r2SCAN+rVV10 predicts that an MFM capacitor at V = 0 (film: Pca21 Hf0.5Zr0.5O2 (001), both electrodes: TiN (111) with N termination) (8 cation planes thick, ordered alloy, rock-salt TiN strained to fit the film, abrupt single-domain model, polarization counted from cubic fluorite, with 1/2 O added and 1/2 H added for each outermost cation at its top interface, polarized away from the top interface, at the interface that the polarization points toward) (remark: not checked against measurements; an electrode reconstructed; the film reconstructed here) has a d(outermost film cations–first electrode plane) of 2.17 Å, a buckling of the interfacial electrode plane of 0.14 Å, a net charge of the nearer electrode half by Bader partitioning, normalised to interface area of -2.98 e/nm², an avg. Bader charge, outermost film O of -1.26 e and a height of the film's outermost O atom relative to its last cation plane of 0.57 Å.

r2SCAN+rVV10 gives a wurtzite Al0.86B0.14N(0001) film sandwiched between two Mo(111) electrodes under short-circuit boundary conditions (8 cation planes thick, ordered alloy with zigzag chains of the rarer cation, bcc Mo strained to fit the film, abrupt single-domain model, at the interface that the polarization points away from) (remark: not checked against measurements) a d(outermost film cations–first electrode plane) of 2.26 Å, a buckling of the interfacial electrode plane of 0.23 Å, a net charge of the nearer electrode half by Bader partitioning, normalised to interface area of 3.83 e/nm², an avg. Bader charge, outermost film N of -2.14 e and a height of the film's outermost N atom relative to its last cation plane of 0.71 Å.

r2SCAN+rVV10 gives a shorted capacitor of polar (Pca21) Hf0.5Zr0.5O2 (111) between Rh(111) electrodes (6 cation planes thick, ordered alloy, fcc Rh strained to fit the film, abrupt single-domain model, polarization counted from cubic fluorite, with 1/2 N added for each outermost cation at its top interface, polarized away from the top interface, at the interface that the polarization points toward) (remark: not checked against measurements) a d(outermost film cations–first electrode plane) of 2.77 Å, a buckling of the interfacial electrode plane of 0.18 Å, a net charge of the nearer electrode half by Bader partitioning, normalised to interface area of -0.88 e/nm², an avg. Bader charge, outermost film O of -1.25 e and a height of the film's outermost O atom relative to its last cation plane of 0.80 Å.

r2SCAN+rVV10 predicts that a shorted Hf0.5Zr0.5O2-based FeCAP (Pca21 phase, (111) orientation) with Ir(111) electrodes (6 cation planes thick, ordered alloy, fcc Ir strained to fit the film, abrupt single-domain model, polarization counted from cubic fluorite, with 1 O added for each outermost cation at its top interface, polarized toward the top interface, at the interface that the polarization points toward) (remark: not checked against measurements) has a d(outermost film cations–first electrode plane) of 3.34 Å, a buckling of the interfacial electrode plane of 0.17 Å, a net charge of the nearer electrode half by Bader partitioning, normalised to interface area of 5.34 e/nm², an avg. Bader charge, outermost film O of -1.06 e and a height of the film's outermost O atom relative to its last cation plane of 1.59 Å.

r2SCAN+rVV10 gives the short-circuited Ru(0001)/Pca2_1-Hf0.5Zr0.5O2(111)/Ru(0001) heterostructure (6 cation planes thick, ordered alloy, hcp Ru strained to fit the film, abrupt single-domain model, polarization counted from cubic fluorite, with Sc in place of all the outermost cations and 1/2 O removed for each outermost cation at its top interface, polarized away from the top interface, at the interface that the polarization points toward) (remark: not checked against measurements) a d(outermost film cations–first electrode plane) of 2.82 Å, a buckling of the interfacial electrode plane of 0.16 Å, a net charge of the nearer electrode half by Bader partitioning, normalised to interface area of -0.66 e/nm², an avg. Bader charge, outermost film O of -1.27 e and a height of the film's outermost O atom relative to its last cation plane of 0.81 Å.

r2SCAN+rVV10 predicts that a tetragonal PbZr0.5Ti0.5O3(001) thin film (space group P4mm) with iridium (001) top and bottom electrodes shorted together (16 cation planes thick, ending in (Zr,Ti)O2 below and PbO above, ordered alloy, fcc Ir strained to fit the film, abrupt single-domain model, polarized toward the top interface, at the interface that the polarization points toward) (remark: not checked against measurements) has a d(outermost film cations–first electrode plane) of 2.68 Å, a buckling of the interfacial electrode plane of 0.06 Å, a net charge of the nearer electrode half by Bader partitioning, normalised to interface area of -1.61 e/nm², an avg. Bader charge, outermost film O of -1.20 e and a height of the film's outermost O atom relative to its last cation plane of -0.45 Å.

r2SCAN+rVV10 predicts that a shorted capacitor of wurtzite Ga0.67Sc0.33N (0001) between Pd(111) electrodes (8 cation planes thick, ordered alloy with zigzag chains of the rarer cation, fcc Pd strained to fit the film, abrupt single-domain model, at the interface that the polarization points toward) (remark: not checked against measurements) has a d(outermost film cations–first electrode plane) of 2.26 Å, a buckling of the interfacial electrode plane of 0.25 Å, a net charge of the nearer electrode half by Bader partitioning, normalised to interface area of -3.09 e/nm², an avg. Bader charge, outermost film N of -1.63 e and a height of the film's outermost N atom relative to its last cation plane of -0.56 Å.

r2SCAN+rVV10 gives a shorted capacitor of wurtzite AlN (0001) between Pt(111) electrodes (8 cation planes thick, fcc Pt strained to fit the film, abrupt single-domain model, with 1 N removed and 1 O added for each outermost cation at its top interface, polarized away from the top interface, at the interface that the polarization points toward) (remark: not checked against measurements; an electrode reconstructed) a d(outermost film cations–first electrode plane) of 2.36 Å, a buckling of the interfacial electrode plane of 0.15 Å, a net charge of the nearer electrode half by Bader partitioning, normalised to interface area of -6.92 e/nm², an avg. Bader charge, outermost film N of -2.36 e and a height of the film's outermost N atom relative to its last cation plane of -0.62 Å.

r2SCAN+rVV10 predicts that a hexagonal wurtzite Zn0.67Mg0.33O(0001) slab between the Al-terminated (001) surfaces of two RuAl electrodes shorted together (8 cation planes thick, ordered alloy with zigzag chains of the rarer cation, CsCl-type RuAl strained to fit the film, abrupt single-domain model, at the interface that the polarization points toward) (remark: not checked against measurements; the electrode is strained by up to 5.9%; the film reconstructed here) has a d(outermost film cations–first electrode plane) of 2.37 Å, a buckling of the interfacial electrode plane of 0.30 Å, a net charge of the nearer electrode half by Bader partitioning, normalised to interface area of 2.03 e/nm², an avg. Bader charge, outermost film O of -1.46 e and a height of the film's outermost O atom relative to its last cation plane of 0.36 Å.

r2SCAN+rVV10 predicts that a tetragonal PbZr0.5Ti0.5O3(001) thin film (space group P4mm) with gold (001) top and bottom electrodes shorted together (16 cation planes thick, ending in (Zr,Ti)O2 below and PbO above, ordered alloy, fcc Au strained to fit the film, abrupt single-domain model, polarized toward the top interface, at the interface that the polarization points toward) (remark: not checked against measurements) has a d(outermost film cations–first electrode plane) of 2.66 Å, a buckling of the interfacial electrode plane of 0.13 Å, a net charge of the nearer electrode half by Bader partitioning, normalised to interface area of -1.84 e/nm², an avg. Bader charge, outermost film O of -1.21 e and a height of the film's outermost O atom relative to its last cation plane of -0.43 Å.

r2SCAN+rVV10 predicts that the short-circuited Ru(0001)/Pca2_1-HfO2(111)/Ru(0001) heterostructure (6 cation planes thick, hcp Ru strained to fit the film, abrupt single-domain model, polarization counted from cubic fluorite, with 1/2 N added for each outermost cation at its top interface, polarized toward the top interface, at the interface that the polarization points away from) (remark: not checked against measurements) has a d(outermost film cations–first electrode plane) of 2.90 Å, a buckling of the interfacial electrode plane of 0.14 Å, a net charge of the nearer electrode half by Bader partitioning, normalised to interface area of 1.36 e/nm², an avg. Bader charge, outermost film O of -1.24 e and a height of the film's outermost O atom relative to its last cation plane of 0.99 Å.

r2SCAN+rVV10 predicts that a shorted capacitor of polar (Pca21) Hf0.5Zr0.5O2 (001) on Ti-ended TiN(111) and under Pd(111) (8 cation planes thick, ordered alloy, rock-salt TiN and fcc Pd strained to fit the film, abrupt single-domain model, polarization counted from cubic fluorite, polarized toward the top interface, at the interface that the polarization points toward) (remark: not checked against measurements; the top electrode is strained by up to 5.4%; the film reconstructed here) has a d(outermost film cations–first electrode plane) of 2.37 Å, a buckling of the interfacial electrode plane of 0.06 Å, a net charge of the nearer electrode half by Bader partitioning, normalised to interface area of -2.67 e/nm², an avg. Bader charge, outermost film O of -1.24 e and a height of the film's outermost O atom relative to its last cation plane of 0.11 Å.

r2SCAN+rVV10 predicts that (0001)-oriented wurtzite-type Al0.86B0.14N between Ti(0001) electrodes at zero bias (8 cation planes thick, ordered alloy with zigzag chains of the rarer cation, hcp Ti strained to fit the film, single domain, at the interface that the polarization points away from) (remark: not checked against measurements; an electrode reconstructed; an interface reacted) has a d(outermost film cations–first electrode plane) of 2.14 Å, a buckling of the interfacial electrode plane of 0.12 Å, a net charge of the nearer electrode half by Bader partitioning, normalised to interface area of 10.67 e/nm², an avg. Bader charge, outermost film N of -2.25 e and a height of the film's outermost N atom relative to its last cation plane of 3.33 Å.

r2SCAN+rVV10 predicts that a wurtzite Al0.67Sc0.33N(0001) film sandwiched between two Mo(110) electrodes under short-circuit boundary conditions (8 cation planes thick, ordered alloy with zigzag chains of the rarer cation, bcc Mo strained to fit the film, abrupt single-domain model, with 1/3 N added for each outermost cation at its top interface, polarized away from the top interface, at the interface that the polarization points away from) (remark: not checked against measurements; an electrode reconstructed) has a d(outermost film cations–first electrode plane) of 2.57 Å, a buckling of the interfacial electrode plane of 0.53 Å, a net charge of the nearer electrode half by Bader partitioning, normalised to interface area of 7.71 e/nm², an avg. Bader charge, outermost film N of -1.82 e and a height of the film's outermost N atom relative to its last cation plane of 3.70 Å.

r2SCAN+rVV10 predicts that a tetragonal PbZr0.5Ti0.5O3(001) thin film (space group P4mm) with vanadium (001) top and bottom electrodes shorted together (16 cation planes thick, ending in (Zr,Ti)O2 below and PbO above, ordered alloy, bcc V strained to fit the film, single domain, polarized toward the top interface, at the interface that the polarization points toward) (remark: not checked against measurements; the electrode is strained by up to 5.3%) has a d(outermost film cations–first electrode plane) of 2.39 Å, a buckling of the interfacial electrode plane of 0.71 Å, a net charge of the nearer electrode half by Bader partitioning, normalised to interface area of 2.11 e/nm², an avg. Bader charge, outermost film O of -1.23 e and a height of the film's outermost O atom relative to its last cation plane of -0.04 Å.

r2SCAN+rVV10 predicts that a shorted capacitor of wurtzite AlN (0001) between HfN(110) electrodes (8 cation planes thick, rock-salt HfN strained to fit the film, abrupt single-domain model, at the interface that the polarization points away from) (remark: not checked against measurements) has a d(outermost film cations–first electrode plane) of 2.77 Å, a buckling of the interfacial electrode plane of 0.61 Å, a net charge of the nearer electrode half by Bader partitioning, normalised to interface area of 4.76 e/nm², an avg. Bader charge, outermost film N of -2.24 e and a height of the film's outermost N atom relative to its last cation plane of 0.84 Å.

r2SCAN+rVV10 gives a tetragonal BaTiO3(001) thin film (space group P4mm) with platinum (001) top and bottom electrodes shorted together (17 cation planes thick, ending in BaO, fcc Pt strained to fit the film, abrupt single-domain model, with Ca in place of all the outermost cations at its top interface, polarized away from the top interface, at the interface that the polarization points toward) (remark: not checked against measurements) a d(outermost film cations–first electrode plane) of 3.13 Å, a buckling of the interfacial electrode plane of 0.05 Å, a net charge of the nearer electrode half by Bader partitioning, normalised to interface area of -1.70 e/nm², an avg. Bader charge, outermost film O of -1.23 e and a height of the film's outermost O atom relative to its last cation plane of -0.17 Å.

r2SCAN+rVV10 gives the short-circuited W(110)/Pca2_1-Hf0.5Zr0.5O2(001)/W(110) heterostructure (8 cation planes thick, ordered alloy, bcc W strained to fit the film, single domain, polarization counted from cubic fluorite, with Ge in place of all the outermost cations at its top interface, polarized away from the top interface, at the interface that the polarization points toward) (remark: not checked against measurements; an interface reacted) a d(outermost film cations–first electrode plane) of 2.59 Å, a buckling of the interfacial electrode plane of 0.34 Å, a net charge of the nearer electrode half by Bader partitioning, normalised to interface area of 0.12 e/nm², an avg. Bader charge, outermost film O of -1.26 e and a height of the film's outermost O atom relative to its last cation plane of 0.95 Å.

r2SCAN+rVV10 gives a shorted capacitor of wurtzite Ga0.67Sc0.33N (0001) between B-ended ZrB2(0001) electrodes (8 cation planes thick, ordered alloy with zigzag chains of the rarer cation, AlB2-type ZrB2 strained to fit the film, abrupt single-domain model, at the interface that the polarization points toward) (remark: not checked against measurements) a d(outermost film cations–first electrode plane) of 2.30 Å, a buckling of the interfacial electrode plane of 0.09 Å, a net charge of the nearer electrode half by Bader partitioning, normalised to interface area of -3.26 e/nm², an avg. Bader charge, outermost film N of -1.66 e and a height of the film's outermost N atom relative to its last cation plane of -0.62 Å.